{"compound": "LaCrO3", "space_group": "Pnma", "system": "spins alternating (010) planes", "measured": "LaCrO3 (perovskite, Pnma): ordered moment 2.8 μB (for Cr)", "method": "PBEsol+U", "maximum spin magnetic moment on a single atom [μ_B]": 2.930}
{"compound": "LuBiAl2O6", "space_group": "R3", "system": "+2.4% biaxial strain in the (0001) plane", "method": "GGA-PBE", "volume per atom [Å^3/atom]": 11.3}